{"formula": "Na₂UO₃", "sg": "No. 12", "xc": "r2SCAN+U", "electron density-of-states effective mass [m_e]": 5.0, "CB effective density of states at 300 K [cm^-3]": 2.8e+20, "splitting between the lowest CB and the next like-spin CB [eV]": 0.38, "opposite-spin CB edge relative to the overall CB minimum [eV]": 0.66, "effective mass of holes [m_e]": 28, "DOS effective mass m*_DOS (holes) [m_e]": 14}
{"formula": "MoTeS", "sg": "No. 160", "xc": "r2SCAN+rVV10", "electron density-of-states effective mass [m_e]": 2.1, "CB effective density of states at 300 K [cm^-3]": 7.4e+19, "energy distance from the lowest conduction band to the next [eV]": 0.83, "effective mass of holes [m_e]": 0.98, "DOS effective mass m*_DOS (holes) [m_e]": 1.0, "effective density of states in the valence band at 300 K [cm^-3]": 2.5e+19}